DFT results

Ni5Pt2Fe3 (P4/mmm) by DFT (PBEsol) → mean density of states in a window of roughly ±0.2 eV centred on E_F 1.103 states/eV per atom, spin polarization ratio near the Fermi energy -49.83 %, highest spin magnetic moment among all atomic sites 2.700 Bohr magnetons, M_orb for the most magnetic atomic species 0.059 Bohr magnetons
Cu2Mg2Sr (I4/mmm) by MS-PBEl → mean density of states in a window of roughly ±0.2 eV centred on E_F 0.515 states/eV per atom
PbGeSi (P-3m1), +2.4% biaxial strain in the (0001) plane by HSEsol+SOC → mean density of states in a window of roughly ±0.2 eV centred on E_F 0.395 states/eV per atom
A15 IrV3, +1.2% biaxial strain in the (110) plane by DFT (r2SCAN) (remark: doubtful) → mean density of states in a window of roughly ±0.2 eV centred on E_F 0.604 states/eV per atom
marcasite-type ruthenium dinitride by DFT (r2SCAN) → mean density of states in a window of roughly ±0.2 eV centred on E_F 0.366 states/eV per atom
NiCuO2 (I4122), +3% biaxial strain in the (100) plane, other dimensions held by HISS → mean density of states in a window of roughly ±0.2 eV centred on E_F 0.365 states/eV per atom, elastic strain energy 25.83 meV/atom, average in-plane normal stress (+ tensile, − compressive) 12.82 GPa
CuTa9 (Cmmm) by DFT (r2SCAN) → mean density of states in a window of roughly ±0.2 eV centred on E_F 1.193 states/eV per atom
NiHf3N (Cmcm) by WC → mean density of states in a window of roughly ±0.2 eV centred on E_F 0.447 states/eV per atom
SnRh2Ba (P63/mmc) by OFR2 → mean density of states in a window of roughly ±0.2 eV centred on E_F 0.697 states/eV per atom
rutile-type tungsten dioxide, +1% biaxial strain in the (100) plane, other dimensions held by hybrid DFT (HSE06) → mean density of states in a window of roughly ±0.2 eV centred on E_F 0.156 states/eV per atom
BiTl3Te4 (I4/mmm) by DFT (r2SCAN) (remark: doubtful: the average over energy may be far from the value at the Fermi level itself, and can even change the other way) → mean density of states in a window of roughly ±0.2 eV centred on E_F 0.477 states/eV per atom
PbAg8 (I4/mmm) by DFT (PBEsol) (remark: doubtful) → mean density of states in a window of roughly ±0.2 eV centred on E_F 0.227 states/eV per atom